* tetragonal RuCuAl4 (P4/mmm): DFT (LDA) average DOS within approximately ±0.2 eV of the Fermi level 0.453 states/eV per atom